Computed values

Ta6Ni3Pt [No. 38]
functional: r²SCAN
average distance from Pt to its 9 nearest neighbors: 2.667 angstrom

Ta5W [No. 2]
functional: GGA-PBEsol
average DOS within approximately ±0.4 eV of the Fermi level: 1.111 states/eV per atom
highest zone-center phonon frequency of the computed cell: 175.4 cm-1

Ti6RuTe2 [No. 189]
functional: GGA-PBEsol
second-order elastic constant C33: 199.9 GPa
second-order elastic constant C44: 74.59 GPa
ν (Hill average): 0.306
longitudinal sound velocity vl (polycrystalline): 5.614 km/s
polycrystalline shear wave velocity: 2.966 km/s
Debye temperature ΘD from the average sound velocity: 381.6 K

Hf3SSe5 [No. 156], at 2 GPa
functional: r²SCAN+D3(BJ)
remark: without LO-TO splitting
top zone-centre optical mode: 315 cm-1

PdCu4In [F-43m]
functional: SevenNet-0 (machine-learned potential)
G_VRH: 26.61 GPa
aggregate Young's modulus Y (VRH): 74.79 GPa
second-order elastic constant C11: 159.9 GPa
second-order elastic constant C12: 117.2 GPa
second-order elastic constant C44: 30.82 GPa
ν (Hill average): 0.405

BaMgCu [P-6m2]
functional: PET-OMAD-S (machine-learned potential)
second-order elastic constant C44: 12.03 GPa
ν (Hill average): 0.380

Pt3S4O2 [R3]
functional: r²SCAN+rVV10
mean atomic volume: 16.0 Å³ per atom

ZrS3 [No. 11], -1.2% biaxial strain in the (001) plane
functional: r²SCAN+D3(BJ)
energy relative to the unstrained structure: 3.039 meV atom⁻¹
mean in-plane stress (negative in compression): -1.901 GPa

RaPdI6 [No. 166]
functional: PET-MAD-S 1.6 (machine-learned potential)
remark: without LO-TO splitting
top zone-centre optical mode: 179 cm-1

MgSc2Ir [No. 225]
functional: PET-OMAD-S (machine-learned potential)
mean atomic volume: 17.9 Å³ per atom

PtNi2Ga [No. 123]
functional: LDA
average DOS within approximately ±0.2 eV of the Fermi level: 0.988 states/eV per atom
avg. Fermi velocity vF: 2.494 10⁵ m/s
spin polarization around the Fermi energy: -16.80 %
highest spin magnetic moment among all atomic sites: 0.192 μB

ScGe2GaSeS4 [No. 8], on the lattice of ScGe2SbSeS4
functional: optB86b-vdW
calculated smallest direct gap: 0.885 eV

Hf3NbTa4Ge4 [No. 38]
functional: MACE-MPA-0 (machine-learned potential)
highest zone-center phonon frequency of the computed cell: 236.5 cm-1

ordered ZnS0.2Te0.8 [No. 119]
functional: MS1
calculated smallest direct gap: 1.438 eV

ScTiInAl [No. 139]
functional: HSE
second-order elastic constant C13: 53.03 GPa
second-order elastic constant C33: 147.5 GPa
second-order elastic constant C44: 74.86 GPa
highest spin magnetic moment among all atomic sites: 1.458 μB
ν (Hill average): 0.221
longitudinal sound velocity vl (polycrystalline): 5.687 km/s

Sc2MoZn [No. 123]
functional: HISS
average DOS within approximately ±0.2 eV of the Fermi level: 0.972 states/eV per atom
avg. Fermi velocity vF: 3.970 10⁵ m/s

InAl2N3 [No. 119]
functional: HSE
calculated bandgap: 2.96 eV

SrCd2PbTeSe3 [No. 6]
functional: GW (G0W0 from HSE06)
calculated bandgap: 2.22 eV

ZrNbV4 [No. 216]
functional: HSE12s
calculated bandgap: 0.00 eV

L11 PtCu [R-3m]
functional: HSE
mean atomic volume: 13.7 Å³ per atom

Li2GaVO4 [No. 82]
functional: MACE-MPA-0 (machine-learned potential)
second-order elastic constant C44: 57.29 GPa
ν (Hill average): 0.304
longitudinal sound velocity vl (polycrystalline): 5.971 km/s
polycrystalline shear wave velocity: 3.167 km/s
Debye temperature ΘD from the average sound velocity: 465.8 K

ilmenite-type MgGeO3, +0.5% uniaxial strain along [0001]
functional: GGA-PBEsol
energy relative to the unstrained structure: 0.143 meV atom⁻¹
tension-positive uniaxial stress: 1.310 GPa

SnGeTiO6 [No. 149], on the lattice of SnGeSiO6
functional: PBEsol+DMFT
maximum dynamically screened moment of a d shell in the paramagnetic state: 0.008 μB
largest instantaneous d-shell magnetic moment: 1.165 μB

ordered Zn0.25Cd0.75Te [No. 25]
functional: PET-MAD-S 1.6 (machine-learned potential)
remark: without LO-TO splitting
top zone-centre optical mode: 172 cm-1